DFT results

[r2SCAN] Ba1 Mg1 O6 Pt2 (P-31m, No. 162): ρ = 7.17 g/cm3, energy relative to competing phases = 16 meV atom⁻¹, cohesive energy = 4.87 eV/atom